1. R3m-structured InGaZnO4 with 7.7×10²⁰ Sn atoms per cubic centimeter in place of 6.25% of its In atoms, crystal with separate Ga and Zn layers, neutral dopants in a periodic supercell, undoped r2SCAN lattice parameters, without SOC: r2SCAN meta-GGA (remark: the same calculation in HSE06 missed its lab check) computed doped-minus-undoped band gap difference using the host-like band edges -0.082 eV
2. reaction Mo(HN(CH3)2)N* → MoN* + HN(CH3)2* on Mo/N-terminated β-Mo2N(001): harmonic transition-state theory on RPBE//rev-vdW-DF2 (remark: the program warned about an electronic state) log10 of the forward rate coefficient in s⁻¹ at 200 °C 2.5, log10 of the forward rate coefficient in s⁻¹ at 300 °C 4.4, log10 of the forward rate coefficient in s⁻¹ at 400 °C 5.7
3. an isolated pair of neutral Li and Mn atoms, lowest electronic state found, relative to the separate atoms: scalar-relativistic ωB97M-V (remark: not checked against measurements) two-body interaction energy at 1.3 Å separation 5.966 eV, two-body interaction energy at 1.4 Å separation 4.424 eV, two-body interaction energy at 1.5 Å separation 3.321 eV, two-body interaction energy at 1.6 Å separation 2.498 eV, two-body interaction energy at 1.8 Å separation 1.394 eV, two-body interaction energy at 2 Å separation 0.775 eV
4. (111)-oriented silicon in which every top surface atom carries one H atom, etch step (*Si)GeHCl2 → *SiH + GeCl2(g) (GeCl2 leaving), A_cell = 1.15 nm²: r2SCAN+rVV10 dipole change Δμ per cell along the outward surface normal (TS minus starting surface) -0.11 e Å, Hirshfeld atomic charge q(Si) of the reacting atom at the TS 0.07 e, Hirshfeld atomic charge q(Ge) of the reacting atom at the TS 0.22 e, Hirshfeld atomic charge q(H) of the reacting atom at the TS -0.08 e, outward surface dipole change per cell from before to after the step, with any gas-phase product removed 0.31 e Å